Relaxed structures from a DFT study of interstitial In near the interface of amorphous HfO2 on amorphous InGaZn4O7

They can include metastable forms and reference structures, such as a clean host or a free molecule. Learned potentials proposed many of the starting structures, and made any amorphous part.

A periodic cell (Ga11Hf40In12O157Zn44, charge +1), relaxed in r2SCAN:
264
Lattice="11 0 0 0 11 0 0 0 26.5684" pbc="T T T"
O 4.326 8.622 0.226
O 10.956 7.124 0.51
O 2.945 6.49 0.678
O 9.716 9.491 0.816
In 1.435 2.497 0.86
O 6.713 8.958 0.959
Zn 0.165 10.765 1.04
Zn 7.331 7.115 1.059
O 6.179 5.54 1.266
Zn 5.914 1.799 1.453
O 1.289 4.468 1.473
Zn 2.823 8.327 1.533
O 1.82 9.92 1.58
In 7.984 10.476 1.56
O 5.157 10.996 1.556
O 10.857 1.539 2.013
Zn 4.431 5.988 1.954
Zn 10.196 7.93 2.138
Zn 3.302 0.037 2.156
O 7.802 1.411 2.27
O 2.621 1.838 2.474
O 5.427 3.233 2.625
O 8.916 4.082 2.619
Zn 6.948 4.373 2.634
Zn 5.513 9.126 2.565
O 8.454 7.222 2.7
Ga 9.299 2.315 2.758
O 4.25 7.747 2.904
Zn 1.491 5.144 3.22
O 3.467 5.368 3.596
O 0.142 6.489 3.62
O 7.07 9.945 3.584
Zn 0.984 1.791 3.721
In 3.732 3.179 3.742
O 10.281 9.143 3.874
In 9.091 5.671 4.04
O 4.027 10.503 3.981
Zn 5.802 0.214 4.375
O 1.714 3.486 4.431
Zn 8.24 8.637 4.35
O 9.955 1.807 4.489
O 7.13 4.834 4.584
Ga 3.636 6.982 4.605
O 2.222 8.313 4.604
Ga 0.425 7.933 4.742
Zn 10.161 10.877 4.747
O 5.033 1.981 5.008
O 1.289 0.247 5.083
Ga 2.776 10.004 5.162
Zn 6.388 3.286 5.325
O 8.347 7.158 5.542
O 5.077 7.333 5.7
O 10.053 4.886 5.798
Zn 1.042 4.627 5.905
Zn 6.558 6.127 5.986
Zn 9.56 3 6.059
O 2.402 6.03 6.227
O 8.977 10.303 6.175
O 6.033 10.817 6.399
O 7.772 2.299 6.647
O 0.171 7.877 6.556
Ga 1.203 1.279 6.654
O 5.211 4.347 6.737
Zn 5.411 8.951 6.69
Zn 4.713 1.327 6.789
Ga 7.724 0.408 6.889
O 0.446 2.917 6.904
O 3.408 9.477 6.859
In 9.462 6.499 7.218
O 2.892 1.091 7.35
Zn 2.091 7.639 7.435
Zn 10.314 9.446 7.448
Zn 3.642 5.171 7.472
O 0.18 0.177 7.724
O 7.481 5.603 7.754
In 6.454 3.645 8.235
O 6.365 8.353 8.332
Ga 2.896 10.492 8.473
O 5.187 1.966 8.592
O 10.681 5.492 8.64
Zn 0.604 3.793 8.706
O 9.461 8.15 8.664
O 7.785 0.177 8.79
O 3.559 6.812 8.823
O 1.785 9.018 8.828
O 2.568 4.09 8.909
Zn 3.34 2.344 9.363
Zn 4.596 8.367 9.395
Ga 0.418 0.692 9.486
In 6.616 6.395 9.455
Zn 5.976 0.543 9.619
Zn 8.776 1.733 9.552
O 7.84 3.353 9.641
In 7.93 9.151 9.589
O 10.712 2.353 9.716
O 4.397 10.277 9.655
O 2.2 0.718 9.833
O 5.291 4.816 10.103
Ga 10.179 6.051 10.282
O 10.45 10.38 10.318
In 3.201 5.514 10.455
In 0.86 8.918 10.636
O 8.356 6.386 10.747
O 5.912 7.829 10.783
Zn 8.293 4.397 11.183
O 0.356 7.067 11.235
O 3.845 2.271 11.331
O 8.881 1.44 11.479
O 10.208 4.586 11.5
O 6.223 0.496 11.556
Zn 10.462 2.686 11.731
Zn 5.281 3.589 11.684
O 8.145 9.216 11.67
In 3.922 0.11 11.761
O 2.057 4.703 12.017
O 2.118 9.879 12.008
Zn 9.502 10.666 11.989
O 3.708 6.768 12.24
Zn 2.284 2.787 12.42
O 7.149 3.669 12.482
Zn 8.387 7.438 12.529
Ga 5.3 7.626 12.469
Ga 7.375 1.768 12.551
Zn 6.697 10.041 12.848
Zn 0.367 5.784 12.882
Zn 2.722 8.346 12.939
O 0.635 1.905 13.015
O 4.803 9.366 12.97
O 4.756 4.149 13.51
O 10.453 10.01 13.505
Zn 3.13 5.253 13.616
O 3.323 0.669 13.75
O 6.555 6.971 13.651
Zn 1.275 10.992 13.69
O 5.975 1.715 13.831
O 9.585 6.754 13.832
O 1.457 7.404 13.94
O 8.595 1.385 14.006
Zn 6.446 4.952 13.98
O 10.885 4.587 14.373
Zn 10.717 8.252 14.413
O 2.472 3.096 14.451
O 7.645 9.532 14.479
Hf 4.312 2.33 14.759
Hf 0.529 2.832 15.051
Zn 3.898 10.24 15.063
Hf 9.238 10.764 15.087
O 1.875 9.775 15.266
In 7.291 2.436 15.392
O 2.894 5.753 15.415
O 0.106 0.867 15.549
O 7.54 5.063 15.592
Hf 6.841 7.934 15.628
Hf 9.585 5.513 15.691
O 4.198 8.393 15.689
Hf 2.209 7.599 15.932
O 4.813 0.771 16.113
O 9.716 3.3 16.226
O 4.7 3.738 16.228
O 0.254 6.964 16.22
O 8.578 7.411 16.28
O 10.291 9.409 16.268
O 8.049 0.501 16.548
O 1.419 3.524 16.815
O 5.737 6.707 16.91
O 6.276 9.301 16.986
Hf 3.134 4.687 17.098
Hf 1.038 10.51 17.051
Hf 6.397 4.905 17.516
Hf 6.075 0.24 17.564
O 2.385 8.982 17.631
Hf 8.88 2.202 17.708
Hf 10.099 7.813 17.714
O 9.681 5.706 17.779
O 3.08 6.61 17.759
Hf 4.478 8.231 17.823
O 2.063 0.998 17.853
O 10.416 0.912 18.181
Hf 0.948 2.452 18.558
O 7.588 3.515 18.638
O 4.739 4.532 18.561
O 4.712 10.15 18.637
O 0.01 9.525 18.689
O 8.555 8.764 18.765
O 7.673 0.737 18.926
O 7.308 6.052 18.998
O 10.08 3.253 19.052
O 5.238 1.687 19.209
O 2.243 4.059 19.172
O 0.503 7.107 19.306
Hf 8.963 4.979 19.563
Hf 9.373 10.596 19.617
O 5.425 7.748 19.704
Hf 4.168 3.345 20.099
Hf 7.501 7.813 20.209
Hf 1.631 5.739 20.335
Hf 1.107 8.867 20.302
Hf 4.346 0.031 20.373
O 2.395 10.424 20.375
O 0.896 2.082 20.544
Hf 7.146 2.022 20.604
O 9.072 1.293 20.837
O 10.78 4.904 20.812
O 2.631 7.58 20.814
O 8.853 6.564 20.982
O 5.805 3.523 21.126
O 8.481 9.517 21.136
O 10.914 10.429 21.085
O 3.43 1.685 21.166
O 8.359 3.798 21.191
O 3.534 5.102 21.196
O 6.186 0.348 21.268
Hf 10.236 2.828 21.495
Hf 4.621 7.415 21.577
O 4.521 9.528 21.83
Hf 1.667 0.71 21.869
O 0.004 8.029 22.001
O 6.612 8.16 22.139
O 1.357 5.915 22.406
O 5.804 5.938 22.537
Hf 10.094 6.029 22.6
O 7.295 2.172 22.774
Hf 9.781 9.773 22.767
O 10.926 1.327 22.854
Hf 6.676 4.106 22.944
Hf 6.248 10.127 22.866
O 1.824 3.344 23.002
O 1.755 9.775 22.95
O 10.305 3.972 23.214
Hf 3.072 4.762 23.193
O 3.594 7.219 23.342
Hf 1.592 7.763 23.381
O 8.246 5.483 23.526
O 8.931 8.055 23.602
O 8.144 10.707 23.559
O 4.685 3.546 23.693
O 2.381 1.042 23.802
Hf 7.037 7.118 24.012
O 5.579 0.501 24.268
Hf 0.571 2.525 24.459
O 0.02 6.742 24.478
O 5.855 8.816 24.565
O 10.769 9.656 24.627
Hf 7.733 1.438 24.662
Hf 4.039 1.958 24.891
O 2.525 5.674 24.923
O 9.544 2.016 24.989
O 7.261 3.555 24.976
Zn 9.166 4.077 24.951
Hf 1.839 10.459 24.981
O 5.594 6.098 25.196
O 2.188 8.446 25.219
Hf 3.93 7.201 25.482
O 2.4 2.936 25.636
Hf 9.873 8.097 25.603
O 10.972 4.09 25.767
O 8.135 7.156 25.842
O 3.591 0.08 25.851
O 0.797 0.878 26.033
Zn 5.941 4.403 26.203
Hf 5.461 10.182 26.159
O 7.233 0.327 26.3
O 5.173 2.594 26.381
Hf 1.117 5.637 26.409

A periodic cell (Ga11Hf40In12O157Zn44, charge +3), relaxed in r2SCAN:
264
Lattice="11 0 0 0 11 0 0 0 26.5684" pbc="T T T"
O 4.311 8.559 0.228
O 10.875 7.1 0.573
O 2.881 6.42 0.7
In 1.42 2.485 0.871
O 9.668 9.492 0.867
O 6.674 8.973 1.025
Zn 0.112 10.761 1.113
Zn 7.28 7.128 1.153
O 6.142 5.548 1.311
Zn 5.861 1.815 1.483
O 1.154 4.433 1.491
Zn 2.796 8.313 1.535
O 1.819 9.931 1.491
O 5.125 0.005 1.574
In 7.946 10.507 1.6
O 10.819 1.544 2.043
Zn 4.399 6.001 1.994
Zn 3.267 0.038 2.178
Zn 10.136 7.937 2.196
O 7.772 1.455 2.27
O 2.599 1.849 2.481
O 5.408 3.255 2.65
O 8.896 4.138 2.653
Zn 6.93 4.394 2.681
Zn 5.482 9.144 2.655
Ga 9.267 2.37 2.766
O 8.393 7.272 2.792
O 4.2 7.769 2.917
Zn 1.441 5.176 3.206
O 3.412 5.397 3.611
O 0.105 6.535 3.641
O 7.029 9.997 3.624
Zn 0.95 1.852 3.724
In 3.699 3.215 3.741
O 10.245 9.2 3.894
O 4.003 10.546 4.01
In 9.056 5.72 4.104
Zn 5.77 0.3 4.389
O 1.689 3.523 4.439
Zn 8.199 8.703 4.44
O 9.924 1.898 4.509
O 7.109 4.907 4.606
Ga 3.577 7.015 4.636
O 2.178 8.37 4.577
Zn 10.133 10.965 4.687
Ga 0.394 7.987 4.753
O 1.273 0.315 5.088
O 4.989 2.074 5.053
Ga 2.732 10.04 5.173
Zn 6.335 3.39 5.393
O 8.301 7.223 5.657
O 5.044 7.388 5.703
Zn 1.055 4.704 5.897
O 10.068 4.984 5.851
Zn 6.55 6.179 6.047
Zn 9.563 3.098 6.084
O 8.916 10.437 6.101
O 2.399 6.111 6.221
O 6 10.896 6.399
Ga 1.201 1.373 6.631
O 0.12 7.981 6.571
O 7.755 2.456 6.708
Zn 5.382 9.021 6.654
Zn 4.677 1.356 6.806
O 5.372 4.516 6.836
Ga 7.699 0.541 6.898
O 0.457 3.006 6.918
O 3.286 9.513 6.894
In 9.509 6.599 7.29
Zn 10.208 9.609 7.336
O 2.861 1.161 7.421
Zn 3.739 5.317 7.416
Zn 2.015 7.73 7.499
O 0.197 0.283 7.738
O 7.682 5.531 7.913
In 6.641 3.666 8.322
O 6.39 8.39 8.254
Ga 2.668 10.503 8.48
O 5.212 2.082 8.579
O 7.725 0.321 8.715
Zn 0.681 3.919 8.68
O 10.77 5.632 8.704
O 3.522 6.956 8.744
O 9.415 8.422 8.718
O 2.646 4.165 8.863
O 1.528 9.096 8.903
Zn 3.326 2.381 9.23
Zn 4.652 8.432 9.302
Ga 0.296 0.979 9.449
Zn 5.781 0.522 9.538
In 6.762 6.509 9.482
O 4.211 10.304 9.6
In 7.728 9.384 9.737
O 10.698 2.647 9.785
O 2.102 0.868 9.887
O 5.347 4.981 9.938
In 10.931 8.963 10.25
In 3.3 5.624 10.343
Zn 8.261 1.386 10.389
O 7.376 3.167 10.352
Ga 10.313 5.932 10.423
O 10.158 10.924 10.373
O 6.057 8.043 10.722
O 8.445 6.167 10.794
O 6.911 0.015 11.042
O 0.463 7.178 11.15
Zn 5.563 3.458 11.174
O 4.061 2.159 11.303
O 8.939 8.938 11.456
In 3.391 0.029 11.596
Zn 8.384 4.329 11.572
Zn 10.685 2.654 11.737
O 10.365 4.583 11.71
O 2.168 4.794 11.9
O 1.677 9.861 11.978
Zn 2.419 2.896 12.094
O 3.72 6.939 12.08
Zn 2.053 8.005 12.168
Zn 9.501 10.666 12.208
O 9.053 1.616 12.266
Zn 8.421 7.392 12.427
Ga 5.207 7.994 12.379
O 4.772 9.757 12.607
O 0.978 1.836 12.898
Zn 6.418 10.816 12.88
O 5.123 4.234 12.996
Zn 0.43 5.553 13.057
O 6.606 7.103 13.254
O 8.146 4.163 13.522
Zn 3.301 5.333 13.503
O 3.729 0.817 13.749
O 6.528 1.65 13.707
Zn 1.188 10.864 13.699
Ga 8.241 2.332 13.799
O 1.441 7.127 13.787
O 10.333 9.971 13.804
Zn 6.502 5.204 13.87
O 9.561 6.681 13.866
Hf 4.711 2.507 14.071
O 2.829 3.358 14.074
O 7.248 9.715 14.264
Zn 10.795 8.126 14.361
O 10.879 4.279 14.639
O 4.601 8.2 14.834
Zn 4.219 10.236 14.832
Hf 1.136 2.72 14.918
O 2.264 9.705 14.989
O 9.284 1.592 15.137
Hf 6.657 7.942 15.237
Hf 9.256 5.276 15.347
Hf 8.929 10.412 15.278
O 3.069 5.714 15.444
O 1.018 0.859 15.536
Hf 2.618 7.696 15.469
O 7.156 5.96 15.589
O 5 3.292 15.901
O 8.57 8.426 15.977
O 8.133 3.814 16.217
O 0.662 7.892 16.203
O 5.171 -0.001 16.526
O 10.372 10.013 16.558
O 7.828 0.306 16.736
O 1.874 3.261 16.725
Hf 1.377 10.281 16.853
O 9.742 6.07 17.128
O 6.054 8.305 17.126
Hf 8.818 2.115 17.181
Hf 3.323 4.668 17.218
O 5.03 6.016 17.198
O 2.944 8.671 17.289
In 5.268 1.868 17.385
Hf 6.608 4.744 17.415
Hf 10.069 8.074 17.453
Hf 6.539 10.112 17.813
O 10.265 3.524 17.899
O 2.019 0.73 18.027
O 7.139 2.691 18.205
O 10.159 1.051 18.318
Hf 4.41 7.639 18.285
O 4.816 3.842 18.399
O 2.82 6.167 18.425
Hf 0.917 2.302 18.5
O 7.652 5.709 18.736
O 8.402 8.762 18.685
O 0.172 9.392 18.717
O 4.984 9.613 19.043
O 2.338 3.751 19.198
Hf 9.605 5.072 19.17
O 7.473 0.191 19.267
O 5.005 1.457 19.369
O 0.196 6.831 19.365
Hf 9.423 10.592 19.641
O 5.611 7.197 19.908
Hf 1.746 5.591 20.174
Hf 4.085 3.162 20.273
O 8.698 3.51 20.272
Hf 7.65 7.667 20.346
Hf 1.034 8.704 20.398
O 0.718 1.873 20.477
Hf 7.209 1.909 20.514
O 0.058 4.436 20.46
O 2.373 10.25 20.475
Hf 4.31 10.838 20.478
O 2.717 7.511 20.667
O 9.04 1.08 20.955
O 8.953 6.327 20.963
O 5.877 3.446 21.108
O 8.656 9.265 21.133
O 10.949 10.332 21.129
O 3.348 1.559 21.293
O 3.473 4.931 21.278
O 6.047 0.445 21.492
Hf 10.164 2.759 21.506
Hf 4.64 7.339 21.712
Hf 1.584 0.616 21.902
O 4.525 9.397 21.941
O 10.976 7.992 22.107
O 6.667 8.115 22.177
O 1.243 5.875 22.34
O 5.783 5.908 22.631
O 7.62 2.416 22.663
Hf 9.983 6.083 22.742
Hf 9.807 9.796 22.81
O 10.815 1.145 22.93
O 1.56 3.19 22.916
Hf 6.211 10.091 22.939
Hf 6.42 4.034 23.051
O 10.142 4.042 23.072
O 1.735 9.686 23.054
Hf 2.768 4.627 23.211
O 3.522 7.152 23.394
Hf 1.538 7.676 23.492
O 8.108 10.69 23.512
O 4.495 3.463 23.645
O 8.131 5.417 23.615
O 8.916 7.978 23.658
O 2.281 0.983 23.87
Hf 7.004 7.083 24.111
O 5.59 0.544 24.298
Hf 0.481 2.376 24.517
Hf 7.702 1.409 24.633
O 10.951 6.702 24.573
O 5.845 8.802 24.606
O 10.717 9.628 24.698
Hf 3.968 1.886 24.94
Zn 9.067 4.036 24.879
O 2.374 5.653 24.909
O 9.485 2.014 25.039
O 7.091 3.432 25.002
Hf 1.796 10.384 25.067
O 5.537 6.03 25.246
O 2.12 8.37 25.317
Hf 3.861 7.11 25.537
O 2.316 2.937 25.592
O 10.898 4.068 25.687
Hf 9.809 8.094 25.69
O 3.58 0.024 25.861
O 8.068 7.157 25.923
O 0.751 0.856 26.08
Hf 5.451 10.141 26.222
O 7.24 0.302 26.287
Zn 5.865 4.361 26.303
Hf 0.999 5.602 26.431
O 5.006 2.601 26.454

A periodic cell (Ga11Hf40In12O157Zn44, charge +1), relaxed in r2SCAN:
264
Lattice="11 0 0 0 11 0 0 0 26.5684" pbc="T T T"
O 4.382 8.54 0.086
O 2.923 6.401 0.634
O 10.922 7.093 0.576
In 1.442 2.522 0.838
O 9.688 9.486 0.886
O 6.726 8.958 0.966
Zn 7.305 7.109 1.133
Zn 0.118 10.78 1.075
O 6.153 5.541 1.338
Zn 5.887 1.757 1.435
Zn 2.842 8.337 1.391
O 1.849 9.946 1.383
O 1.238 4.468 1.479
O 5.129 10.95 1.54
In 7.958 10.491 1.624
O 10.838 1.561 2.03
Zn 4.402 6.014 1.97
Zn 3.282 0.044 2.133
Zn 10.153 7.92 2.192
O 7.788 1.424 2.346
O 2.602 1.852 2.459
O 5.424 3.195 2.626
Zn 5.484 9.152 2.557
O 8.897 4.127 2.668
Zn 6.926 4.356 2.692
Ga 9.283 2.361 2.779
O 8.406 7.262 2.791
O 4.176 7.8 2.855
Zn 1.454 5.185 3.207
O 3.437 5.411 3.6
O 7.003 9.962 3.618
Zn 0.966 1.849 3.713
In 3.714 3.209 3.719
O 0.105 6.531 3.653
O 10.232 9.2 3.91
O 3.964 10.588 4.002
In 9.044 5.714 4.115
Zn 5.752 0.267 4.398
O 1.703 3.529 4.432
Zn 8.182 8.683 4.431
O 9.942 1.901 4.524
O 7.095 4.897 4.611
Ga 3.577 7.048 4.599
O 2.166 8.386 4.572
Zn 10.111 10.963 4.719
Ga 0.383 7.986 4.766
O 1.25 0.321 5.102
O 4.982 2.071 5.06
Ga 2.717 10.057 5.171
Zn 6.336 3.377 5.413
O 8.277 7.219 5.663
O 5.036 7.406 5.681
Zn 1.038 4.708 5.893
O 10.044 4.989 5.864
Zn 9.546 3.098 6.101
Zn 6.527 6.174 6.06
O 8.9 10.445 6.137
O 2.374 6.126 6.2
O 5.979 10.89 6.412
Ga 1.165 1.384 6.643
O 0.094 7.981 6.58
O 7.738 2.456 6.734
Zn 5.34 9.009 6.716
Zn 4.659 1.355 6.813
O 5.352 4.514 6.823
Ga 7.674 0.536 6.94
O 0.444 3.026 6.919
O 3.266 9.522 6.892
In 9.469 6.615 7.321
O 2.832 1.155 7.419
Zn 3.713 5.323 7.381
Zn 10.204 9.616 7.387
Zn 1.987 7.746 7.5
O 0.13 0.337 7.756
O 7.625 5.575 7.935
O 6.334 8.408 8.328
In 6.601 3.694 8.351
Ga 2.629 10.509 8.478
O 5.168 2.085 8.599
Zn 0.653 3.935 8.697
O 10.696 5.615 8.729
O 3.485 6.996 8.722
O 9.38 8.44 8.745
O 7.66 0.323 8.758
O 2.628 4.172 8.787
O 1.436 9.145 8.86
Zn 3.284 2.399 9.207
Zn 4.616 8.428 9.427
Ga 0.24 0.999 9.483
Zn 5.727 0.524 9.574
In 6.732 6.537 9.553
O 4.149 10.31 9.617
O 10.677 2.676 9.813
In 7.686 9.385 9.801
O 2.065 0.91 9.894
O 5.312 4.984 9.873
In 3.271 5.641 10.294
In 10.906 8.997 10.319
O 7.33 3.179 10.375
O 10.091 10.96 10.417
Zn 8.159 1.376 10.472
Ga 10.255 5.912 10.46
O 8.393 6.162 10.847
O 5.989 8.034 10.832
O 0.409 7.171 11.123
O 6.828 10.994 11.088
Zn 5.511 3.508 11.169
O 4.016 2.194 11.41
O 8.899 8.929 11.49
In 3.305 0.003 11.59
Zn 8.284 4.351 11.683
O 2.085 4.784 11.729
Zn 10.488 2.633 11.774
O 10.277 4.567 11.75
O 1.595 9.795 11.893
Zn 2.188 2.89 11.954
O 3.684 6.938 12.046
Zn 1.987 7.951 12.171
Zn 9.454 10.655 12.284
O 8.9 1.571 12.366
Zn 8.393 7.402 12.524
Ga 5.149 7.966 12.579
O 4.72 9.776 12.655
O 0.824 1.78 12.841
O 5.036 4.278 12.94
Zn 6.41 10.753 12.961
Zn 0.261 5.54 13.147
O 6.614 7.068 13.342
Zn 3.177 5.347 13.396
O 3.389 0.784 13.64
O 8.001 4.082 13.586
O 6.316 1.609 13.747
Zn 1.15 10.82 13.702
Hf 4.452 2.474 13.83
O 1.445 7.027 13.765
O 10.339 9.878 13.789
Ga 8.061 2.259 13.93
O 2.609 3.405 13.9
Zn 6.395 5.181 13.945
O 9.585 6.597 13.883
O 7.304 9.62 14.289
Zn 10.81 8.053 14.477
O 10.718 4.167 14.65
O 4.612 8.132 14.733
Zn 4.098 10.186 14.717
Hf 1.035 2.679 14.874
O 2.164 9.577 14.952
O 9.004 1.428 15.273
O 3.133 5.678 15.358
Hf 6.674 7.941 15.399
Hf 8.987 10.226 15.38
O 0.952 0.829 15.525
Hf 9.212 5.252 15.479
Hf 2.606 7.619 15.503
O 7.168 5.931 15.642
O 4.568 3.35 15.651
O 8.66 8.199 16.023
O 0.712 7.455 16.224
O 4.855 0.065 16.307
O 8.097 3.775 16.319
O 10.574 9.704 16.454
O 1.757 3.342 16.643
In 5.661 2.073 16.817
Hf 1.475 10.315 16.907
O 7.908 10.821 16.896
Hf 3.36 4.592 17.058
O 5.127 6.181 17.151
O 6.027 8.627 17.169
O 9.739 5.911 17.293
O 2.961 8.705 17.26
Hf 8.589 1.932 17.381
Hf 6.672 4.894 17.52
Hf 10.283 7.914 17.584
Hf 6.117 10.591 17.792
O 2.079 0.815 17.995
O 10.153 3.32 18.001
O 10.23 0.889 18.177
O 4.96 3.893 18.243
O 2.888 6.142 18.299
Hf 4.427 7.699 18.308
Hf 0.933 2.337 18.448
O 7.67 3.327 18.748
O 0.446 9.463 18.65
O 7.646 5.996 18.83
O 8.819 8.735 18.93
O 2.445 3.721 19.05
O 7.658 0.636 19.081
O 4.912 9.625 19.13
O 5.044 1.372 19.168
Hf 9.308 4.741 19.242
O 0.437 7.019 19.353
Hf 9.487 10.664 19.603
O 5.659 7.239 19.903
Hf 1.819 5.6 20.017
Hf 4.199 3.091 20.055
O 0.11 4.424 20.274
Hf 7.721 7.664 20.277
O 0.833 1.839 20.424
Hf 1.147 8.721 20.372
Hf 7.372 2.074 20.617
O 2.87 7.515 20.569
O 2.483 10.28 20.561
Hf 4.425 10.921 20.553
O 9.223 1.258 20.91
O 8.739 3.732 20.916
O 9.075 6.405 20.929
O 5.875 3.481 21.091
O 10.954 10.309 21.069
O 3.436 4.809 21.184
O 3.448 1.618 21.28
O 8.398 9.569 21.321
O 6.242 0.461 21.396
Hf 10.423 2.813 21.578
Hf 4.713 7.419 21.708
Hf 1.679 0.638 21.887
O 4.737 9.449 21.981
O 10.998 8.014 22.112
O 6.768 7.975 22.155
O 1.276 5.88 22.268
O 5.698 5.899 22.673
Hf 9.996 6.094 22.713
Hf 6.642 10.011 22.716
O 7.497 2.353 22.778
O 1.511 3.082 22.774
Hf 9.928 9.852 22.832
O 10.878 1.077 22.953
Hf 6.405 4.052 23.048
Hf 2.744 4.54 23.072
O 1.715 9.685 23.063
O 10.278 4.063 23.202
O 3.548 7.279 23.375
O 8.155 5.419 23.521
Hf 1.546 7.652 23.486
O 4.491 3.465 23.636
O 8.964 7.998 23.676
O 8.299 10.765 23.681
O 2.361 0.967 23.856
Hf 7.054 7.061 24.121
O 5.689 0.556 24.278
Hf 0.488 2.37 24.534
O 6.12 8.881 24.518
O 10.973 6.679 24.577
Hf 7.684 1.45 24.68
O 10.764 9.633 24.748
O 2.384 5.631 24.788
Hf 4.043 1.843 24.886
Zn 9.1 4.056 24.901
O 7.14 3.524 25.042
O 9.511 2.045 25.055
Hf 1.841 10.369 25.068
O 5.585 6.052 25.268
O 2.105 8.34 25.33
O 2.34 2.929 25.532
Hf 3.874 7.062 25.463
Hf 9.845 8.084 25.687
O 10.938 4.042 25.771
O 3.645 10.997 25.825
O 8.14 7.071 25.928
O 0.789 0.861 26.067
Hf 5.535 10.138 26.09
Zn 5.886 4.362 26.326
O 7.224 0.385 26.381
O 5.026 2.598 26.432
Hf 1.047 5.612 26.382
